DFT results

DFT-r2SCAN gives aluminum antimonide (AlSb) [P63/mmc] ((0001)-plane biaxial strain: +2%, cell clamped out of plane) a lowest ω_opt(Γ) (< 0 if imaginary) of 94.97 cm^-1.
DFT-PBEsol predicts that HfIrCuIn intermetallic [F-43m] has an elastic constant C44 of 79.88 GPa, an intraband plasma frequency ω_p (isotropic average) of 4.495 eV, a direction-averaged ρλ of 11.76 10⁻¹⁶ Ω m² and a ν_H of 0.388.